{"formula": "low-density a-InGaZnO4 (ρ = 5.53 g/cm³)", "case": "Zn atom (neighbours O at 1.90 and 1.96 Å; H at 1.55 Å; nearest metal Zn at 2.98 Å; 1.55 Å from the defect) at an O vacancy holding two H (charge 0; as two H on metals; the missing O was bonded to 3 In and 1 Ga; nearest metals Ga at 1.9 Å, In at 2.3 Å, In at 2.4 Å, In at 2.8 Å and In at 3.6 Å)", "xc": "r²SCAN", "remark": "not checked against measurements; a learned potential made the glass; includes a lasting rearrangement of the glass; with the core hole its sign may differ", "initial-state ΔBE(Zn 1s) vs. the Zn mean in the defect-free film [eV]": 0.90, "initial-state ΔBE(Zn 1s) vs. the same atom without the defect [eV]": 0.25}
{"formula": "amorphous In-Ga-Zn oxide (In:Ga:Zn = 5:1:6)", "case": "Zn atom (bonded to 5 O; to 4 O without the defect; 2.45 Å from the defect) at interstitial H (charge -1; as a hydroxyl; nearest metals Zn at 2.4 Å, Zn at 2.5 Å, Zn at 2.5 Å, Ga at 2.7 Å and In at 2.8 Å)", "xc": "r²SCAN", "remark": "not checked against measurements; a learned potential made the glass; it may ionize in a larger cell; metals trap two of the electrons, and in HSE06 such forms are almost never as stable as charge +1; includes a lasting rearrangement of the glass; without the cell's charged background, about 0.2 eV higher per unit of positive charge; with the core hole its sign may differ", "initial-state ΔBE(Zn 1s) vs. the Zn mean in the defect-free film [eV]": -0.17, "initial-state ΔBE(Zn 1s) vs. the same atom without the defect [eV]": -0.50}
{"formula": "a-In-Zn-O (cation ratio In:Zn = 1:1)", "case": "Zn atom (neighbours O at 1.95, 2.00, 2.01 and 2.05 Å; nearest metal In at 3.00 Å), defect-free, quenched sample 2", "xc": "r²SCAN", "remark": "not checked against measurements; a learned potential made the glass", "initial-state ΔBE(Zn 1s) vs. the Zn mean in the defect-free film [eV]": 0.24}
{"formula": "a-In-Zn-O (cation ratio In:Zn = 1:3)", "case": "Zn atom (neighbours O at 1.96, 1.96 and 2.08 Å; H at 1.67 Å; nearest metal Zn at 2.76 Å; 1.67 Å from the defect) at an O vacancy holding two H (charge +2; as one H on metal and a hydroxyl; the missing O was bonded to 1 In and 3 Zn; nearest metals Zn at 2.0 Å, Zn at 2.3 Å, Zn at 2.4 Å, In at 2.4 Å and Zn at 3.2 Å)", "xc": "r²SCAN", "remark": "not checked against measurements; a learned potential made the glass; without the cell's charged background, about 0.2 eV higher per unit of positive charge; with the core hole its sign may differ", "initial-state ΔBE(Zn 1s) vs. the Zn mean in the defect-free film [eV]": 0.82, "initial-state ΔBE(Zn 1s) vs. the same atom without the defect [eV]": 0.69}
{"formula": "amorphous In-Ga-Zn oxide (In:Ga:Zn = 1:3:6)", "case": "Zn atom (bonded to 4 O; 2.23 Å from the defect) at an O vacancy (charge +2; the missing O was bonded to 2 In, 1 Ga and 1 Zn; nearest metals In at 2.0 Å, Zn at 2.2 Å, Ga at 2.3 Å, In at 2.7 Å and Zn at 3.3 Å)", "xc": "r²SCAN", "remark": "not checked against measurements; a learned potential made the glass; includes a lasting rearrangement of the glass; without the cell's charged background, about 0.2 eV higher per unit of positive charge; with the core hole its sign may differ", "initial-state ΔBE(Zn 1s) vs. the Zn mean in the defect-free film [eV]": -0.26, "initial-state ΔBE(Zn 1s) vs. the same atom without the defect [eV]": 0.04}
{"formula": "a-In–Ga–Zn–O with cation ratio In:Ga:Zn = 1:2:1", "case": "Zn atom (bonded to 4 O; 3.61 Å from the defect) at interstitial H (charge -1; as H on metal; nearest metals Ga at 1.6 Å, Zn at 2.1 Å, Ga at 2.7 Å, Ga at 3.1 Å and Ga at 3.2 Å)", "xc": "r²SCAN", "remark": "not checked against measurements; a learned potential made the glass; usually not the lowest form at this charge; includes a lasting rearrangement of the glass; without the cell's charged background, about 0.2 eV higher per unit of positive charge; with the core hole its sign may differ", "initial-state ΔBE(Zn 1s) vs. the Zn mean in the defect-free film [eV]": 0.43, "initial-state ΔBE(Zn 1s) vs. the same atom without the defect [eV]": -0.11}
{"formula": "a-In–Ga–Zn–O with cation ratio In:Ga:Zn = 2:1:1", "case": "Zn atom (bonded to 5 O; 2.46 Å from the defect) at interstitial H (charge +1; as a hydroxyl; nearest metals Ga at 2.3 Å, Zn at 2.5 Å, In at 2.7 Å, Ga at 2.7 Å and Zn at 2.8 Å)", "xc": "r²SCAN", "remark": "not checked against measurements; a learned potential made the glass; without the cell's charged background, about 0.2 eV higher per unit of positive charge; with the core hole its sign may differ", "initial-state ΔBE(Zn 1s) vs. the Zn mean in the defect-free film [eV]": 0.41, "initial-state ΔBE(Zn 1s) vs. the same atom without the defect [eV]": 0.38}
{"formula": "a-In–Ga–Zn–O with cation ratio In:Ga:Zn = 1:1:4", "case": "Zn atom (bonded to 5 O; 3.77 Å from the defect) at an O vacancy holding one H (charge -1; as H on metal; the missing O was bonded to 1 Ga and 2 Zn; nearest metals Zn at 1.6 Å, Zn at 1.7 Å, Zn at 2.1 Å, Zn at 2.2 Å and Zn at 3.3 Å)", "xc": "r²SCAN", "remark": "not checked against measurements; a learned potential made the glass; it may ionize in a larger cell; metals trap two of the electrons, and in HSE06 such forms are almost never as stable as charge +1; includes a lasting rearrangement of the glass; without the cell's charged background, about 0.2 eV higher per unit of positive charge; with the core hole its sign may differ", "initial-state ΔBE(Zn 1s) vs. the Zn mean in the defect-free film [eV]": -0.28, "initial-state ΔBE(Zn 1s) vs. the same atom without the defect [eV]": 0.01}
{"formula": "a-In-Zn-O (cation ratio In:Zn = 1:2)", "case": "Zn atom (bonded to 4 O; 2.53 Å from the defect) at interstitial H (charge -1; as H on metal; nearest metals Zn at 1.5 Å, In at 2.2 Å, Zn at 2.5 Å, In at 2.6 Å and Zn at 2.8 Å)", "xc": "r²SCAN", "remark": "not checked against measurements; a learned potential made the glass; usually not the lowest form at this charge; includes a lasting rearrangement of the glass; without the cell's charged background, about 0.2 eV higher per unit of positive charge; with the core hole its sign may differ", "initial-state ΔBE(Zn 1s) vs. the Zn mean in the defect-free film [eV]": 0.10, "initial-state ΔBE(Zn 1s) vs. the same atom without the defect [eV]": -0.02}
{"formula": "amorphous In-Ga-Zn oxide (In:Ga:Zn = 1:1:2)", "case": "Zn atom (with a share of the trapped electrons; neighbours O at 1.97, 2.01 and 2.11 Å; nearest metal Ga at 2.57 Å; 3.63 Å from the defect) at interstitial H (charge -1; as a hydroxyl; nearest metals Zn at 2.4 Å, Zn at 2.5 Å, In at 2.7 Å, Zn at 2.8 Å and Zn at 3.3 Å)", "xc": "r²SCAN", "remark": "not checked against measurements; a learned potential made the glass; metals trap two of the electrons, and in HSE06 such forms are almost never as stable as charge +1; includes a lasting rearrangement of the glass; without the cell's charged background, about 0.2 eV higher per unit of positive charge; with the core hole its sign may differ", "initial-state ΔBE(Zn 1s) vs. the Zn mean in the defect-free film [eV]": 0.79, "initial-state ΔBE(Zn 1s) vs. the same atom without the defect [eV]": 0.44}
{"formula": "a-Ga-Zn-O (cation ratio Ga:Zn = 1:5)", "case": "Zn atom (bonded to 4 O; 3.57 Å from the defect) at an O vacancy holding one H (charge +1; as H on metal; the missing O was bonded to 4 Zn; nearest metals Zn at 1.7 Å, Zn at 2.1 Å, Zn at 2.8 Å, Zn at 3.2 Å and Zn at 3.6 Å)", "xc": "r²SCAN", "remark": "not checked against measurements; a learned potential made the glass; includes a lasting rearrangement of the glass; without the cell's charged background, about 0.2 eV higher per unit of positive charge; with the core hole its sign may differ", "initial-state ΔBE(Zn 1s) vs. the Zn mean in the defect-free film [eV]": 0.05, "initial-state ΔBE(Zn 1s) vs. the same atom without the defect [eV]": 0.20}